Simulation summary

r2SCAN+D3(BJ) predicts that monoclinic AlAsSe in P2_1/m has a volume per atom of 26.4 Å³/atom.

r2SCAN+D3(BJ) gives CuNbS3 in P21/m a formation energy of -0.82 eV atom⁻¹.

r2SCAN gives orthorhombic SnK2As2 in Ibam a formation energy of -0.54 eV atom⁻¹.

LDA predicts that Ag2CdGeSeTe3 in Aem2 (Cm order with 42% unlike pairs) has a calculated bandgap of 0.00 eV.

SevenNet-l3i5 (machine-learned potential) predicts that monoclinic Nb7Cr3 in C2/m (remark: doubtful: it relaxed to a cell whose proportions differ from the given one's by over 8%; without LO-TO splitting) has a highest optical phonon frequency at Γ of 319 1/cm.

SOGGA predicts that monoclinic InB3NP3 in Pm (under an applied pressure of 6 GPa) has a volume per atom of 12.1 Å³/atom.

PET-MAD-S 1.6 (machine-learned potential) predicts that triclinic LiRbH2Br2Cl2 in P1 has a polycrystalline shear modulus in the Voigt-Reuss-Hill approximation of 6.30 GPa, a VRH-averaged elastic modulus E of 16.11 GPa, an ω_max(Γ) of the simulation cell of 1485 1/cm, an energy measured from that of the C2 ordering with an unlike-pair fraction of 67% of 2.015 meV per atom, an isotropic Poisson ratio (VRH) of 0.278 and a longitudinal sound velocity v_l (polycrystalline) of 2.785 km/s.

HSE12 gives orthorhombic ZnSr2PAs in Cmc2_1 (under an applied pressure of 4 GPa) a calculated smallest direct gap of 1.689 eV and a median optical transition energy of 4.713 eV.

MACE-MPA-0 (machine-learned potential) gives rhombohedral Sn5OTe4 in R-3m a formation energy of -0.36 eV atom⁻¹.

rev-vdW-DF2 predicts that orthorhombic GaB2N2As in Fmm2 has an effective mass of electrons of 0.35 m_e.

HSE06 gives LaC2 in C2/m (on the lattice of YC2) a calculated bandgap of 0.00 eV. When unstrained LaC2 (phase not stated) is measured, the band gap is 0 eV (a metal, no gap).

SevenNet-l3i5 (machine-learned potential) predicts that tetragonal Al5CoRu5Nb in I-4m2 (remark: without LO-TO splitting) has a highest optical phonon frequency at Γ of 330 1/cm.